DFT results

Crystal, Space group, Case, Functional, Remark, Defect formation enthalpy ΔHf [eV]
Pt4S2Se3Te3, "Pm, #6", "neutral platinum vacancy (site 2 of 4), 24-atom cell, from the pure elements", rMS-RPBEl, doubtful: it includes the strain energy of another functional's geometry, 1.87
ZnV2O4, "R3m, #160", "neutral oxygen vacancy (site 2 of 4), 28-atom cell, from the pure elements", r²SCAN+D3(BJ)-ATM, doubtful: it includes the strain energy of another functional's geometry, 6.16
Ir2Cu3Al5, "C2/m, #12", "neutral aluminum vacancy (next to 5 Al, 4 Cu and 2 Ir), 30-atom cell, from the pure elements", r²SCAN+D3(BJ), -, 2.83
ScRuRh2B, "P4/mmm, #123", "neutral hydrogen in an interstitial position, 30-atom cell, from the pure elements", r2SCAN, -, -0.48